Simulation summary

KInTe2 (I4/mcm), (100) surface, 12.8 Å film | PBEsol | E<sub>vac</sub> − E<sub>VBM</sub> 5.36 eV
Mn<sub>2</sub>As (manganese arsenide) (#216), (110) slab, 5.8 Å thick | LDA (remark: doubtful) | computed energy gap 0.00 eV
Bi2Sn3As6 (Cm), Pb substituting for Sn (site 3 of 3), 1 in 9 | SOGGA (remark: doubtful: it includes the strain energy of another functional's geometry) | energy of substitution 0.16 eV
Mo<sub>2</sub>S<sub>2</sub>SeTe (#12), 2D sheet, number of layers: 3 | TASK (remark: doubtful) | E<sub>vac</sub> − E<sub>CBM</sub> 3.38 eV
Na<sub>4</sub>UO<sub>5</sub> (sodium uranium oxide) (#87), (001) slab, 9.2 Å thick | HISS+SOC | computed energy gap 4.29 eV
Nb-Ni compound NbNi<sub>3</sub>, (001)-cut slab, thickness ≈ 14 Å, Ta substituted for the outermost Nb | r2SCAN | density of states within about 0.2 eV of the Fermi energy 0.587 states/eV per atom
Cs<sub>2</sub>CaCdI<sub>6</sub> (cesium calcium cadmium iodide) (#164), (10-10) slab, 21.4 Å thick | PBEsol | E<sub>vac</sub> − E<sub>VBM</sub> 5.47 eV
Nb2Co3Ge (P63/mmc), (10-10) surface, 8.4 Å film | r2SCAN | work function φ 4.32 eV
Pd-Cu-Al compound Pd<sub>4</sub>CuAl<sub>3</sub> (#123), (110) slab, 8.6 Å thick | r2SCAN | surface energy 1.40 J/m^2
eta2-AlCu (#12), Ge incorporated on the Cu sublattice (site 3 of 3), 1 of 15 replaced | r2SCAN | energy of substitution 2.01 eV
Co9B2Ge4 (I-42m), neutral O interstitial, 30-atom cell | optPBE-vdW | density of states within about 0.4 eV of the Fermi energy 0.918 states/eV per atom | degree of spin polarisation around E<sub>F</sub> -13.05 % | cell spin magnetic moment 4.773 μB | largest atomic spin magnetic moment 0.578 μB
La-Ni-Al compound LaNiAl (#14), Ga incorporated on the Al sublattice, 1 of 8 replaced | HSE06 | energy of substitution -0.18 eV
Pt<sub>2</sub>S<sub>2</sub>SeTe (#8), Bi incorporated on the Pt sublattice (next to 1 S, 2 Se and 3 Te), 1 of 12 replaced | r2SCAN+rVV10 | density of states within about 0.4 eV of the Fermi energy 0.185 states/eV per atom
W<sub>3</sub>MoS<sub>2</sub>Se<sub>6</sub> (#8), neutral Se self-interstitial, 24 atoms/cell | HSE06+D3(BJ) (remark: doubtful: the cells may differ in a second way, such as a distortion that only some of them made, so their differences needn't come from the stated change) | computed largest eigenvalue gap in the neighborhood of the Fermi level 0.906 eV | computed gap between the highest occupied and lowest unoccupied levels 0.906 eV
Sc3In3Sb2Te4 (P-1) | PBEsol | computed energy gap 0.00 eV
ZrAuIn, (10-10) film, about 12 Å thick (on the ordered crystal's own axes) | HSE06 | work function φ 4.06 eV
Co-Zn-Sn compound CoZnSn, (100)-cut slab, thickness ≈ 10 Å, indices referred to the ordered cell, Fe substituted for the outermost Co | LDA | computed energy gap 0.00 eV
Ba-Sr-Pt compound BaSrPt (#216), Au incorporated on the Pt sublattice, 1 of 8 replaced | PBEsol (remark: doubtful) | energy of substitution 0.36 eV
Fe-Co-Pt-Ni compound Fe<sub>5</sub>Co<sub>3</sub>PtNi (#99), (110) slab, 7.7 Å thick | HSE06 | density of states within about 0.2 eV of the Fermi energy 0.141 states/eV per atom | degree of spin polarisation around E<sub>F</sub> 23.45 % | largest atomic spin magnetic moment 3.510 μB
NbMoS<sub>2</sub>Se<sub>2</sub> (#8), 2D sheet, 1L nanosheet | TM (remark: doubtful: it includes the strain energy of another functional's geometry) | ΔE<sub>f</sub> -0.90 eV per atom
Ag<sub>2</sub>SeO<sub>4</sub> (#70), (001) slab, 9.4 Å thick | PBEsol | E<sub>vac</sub> − E<sub>VBM</sub> 6.29 eV
Y<sub>2</sub>FeC<sub>2</sub> (yttrium iron carbide) (#12) | MACE-MPA-0 (machine-learned potential) (remark: without LO-TO splitting) | top zone-centre optical mode 652 cm⁻¹
CuAg<sub>3</sub>Cd<sub>2</sub>Si<sub>2</sub>S<sub>4</sub>Te<sub>4</sub> (#5) | PBEsol | ΔE<sub>f</sub> -0.26 eV per atom
FeF<sub>2</sub> (iron fluoride) (#12), (110) slab, 9.2 Å thick | PBEsol (remark: not the ground state) | net magnetization 1.33 Bohr magnetons per atom